DFT results

According to AM05, NbAgGe₂ in P4/nmm, No. 129 has a formation energy of -0.20 eV/atom.
At the vdW-DF-cx level, IrGe₄ in P3₁21, No. 152 (+2% uniaxial strain along [11-20]) shows a computed band gap of 0.00 eV.
According to DFT-HSE06, Hf₂InTe₄ in P2/m, No. 10 (+2% uniaxial strain along [010]) has a volume of 34.3 Å³/atom.
At the vdW-DF2 level, IrPTe in P2₁/c, No. 14 shows a computed smallest direct gap of 1.081 eV.
According to DFT-PBEsol, ZrTaCoSi2 in I-4m2 has a density of states within about 0.2 eV of the Fermi level of 0.718 states/eV per atom, a spin polarisation near the Fermi level of -1.00 %, a shear modulus (Hill average) of 52.99 GPa, a Young's modulus (Hill average) of 144.3 GPa, an elastic constant C11 of 223.8 GPa and an elastic constant C12 of 152.7 GPa.
At the DFT-r2SCAN level, MnCo₂InN in P4/mmm, No. 123 (+0.8% uniaxial strain along [001]) shows a density of states within about 0.2 eV of the Fermi level of 0.461 states/eV per atom, a spin polarisation near the Fermi level of -53.73 % and a largest spin moment on one atom of 3.348 μB.
At the DFT-PBEsol level, Co₃GaAl₂In in C2/m, No. 12 (-1.5% biaxial strain in the (001) plane) shows a lattice constant a of 5.702 Å, a lattice constant b of 8.129 Å, a lattice constant c of 4.899 Å, a density of 7.295 g/cm³, a mean distance to the nearest neighbour of 2.454 Å and a shortest distance from Ga to its first shell of neighbours of 2.449 Å.
At the SCAN level, W2GaC in P63/mmc shows a density of states within about 0.2 eV of the Fermi level of 0.466 states/eV per atom.